Simulation summary

CsCl-type HfPd by r2SCAN meta-GGA => DOS near E_F (about ±0.2 eV) 0.848 states/eV per atom, average Fermi velocity 5.752 10⁵ m/s
TiTaC₂ (R3̄m) by rev-vdW-DF2 => DOS near E_F (about ±0.2 eV) 0.302 states/eV per atom
PdAuPb4 (I422) by TPSS => DOS near E_F (about ±0.2 eV) 0.443 states/eV per atom
C54 TiSi₂ (Fddd), uniaxial strain ε = +3% along [001] by vdW-DF-C09 => DOS near E_F (about ±0.2 eV) 0.394 states/eV per atom